First-principles data

When the TS of the oxidative addition Mo(CO)₅(g) + HBr(g) → MoHBr(CO)₅(g) (singlet channel, step 2 out of 2) is calculated with ωB97X-D3(BJ), the Br-H distance (bond that the reaction breaks) is 1.80 Å, the Br-H Mayer bond order (bond that the reaction breaks) is 0.36, the Mo-Br distance (bond that the reaction forms) is 2.68 Å, the Mo-Br Mayer bond order (bond that the reaction forms) is 0.67, the Mo-H distance (bond that the reaction forms) is 1.77 Å and the Mo-H Mayer bond order (bond that the reaction forms) is 0.47.
When the third transition state in the aqueous cleavage of the Ge-O bond of Ge(OH)3-OSiH3 (a cluster model of SiGe's oxide) by H3PO4 (4 further explicit waters, etchant at 1 mol/L, associative path; at this point: Ge-O breaks) is calculated with B3LYP-D4/C-PCM, the Ge-O distance (bond to the leaving group) is 2.454 Å and the magnitude of the imaginary frequency is 98 cm-1.